formula & case & functional & remark & initial-state oxygen 1s core-electron binding energy minus its mean value in the film without defects [eV] & O 1s binding energy shift without final-state effects, relative to the same atom in the absence of the defect [eV] \\
\hline
InGaZnO4 in a low-density amorphous state at 5.24 g/cm³ & O atom (bonded to 2 In and 1 Ga; 3.82 Å from the defect) at an O vacancy holding one H (charge -1; as H on metal; the missing O was bonded to 2 In and 2 Zn; nearest metals In at 1.5 Å, In at 2.1 Å, Zn at 2.5 Å, Zn at 2.6 Å and Ga at 3.9 Å) & r²SCAN & not checked against measurements; a learned potential made the glass; metals trap two of the electrons, and in HSE06 such forms are almost never as stable as charge +1; without the cell's charged background, about 0.2 eV higher per unit of positive charge; with the core hole its sign may differ & -0.20 & -0.03 \\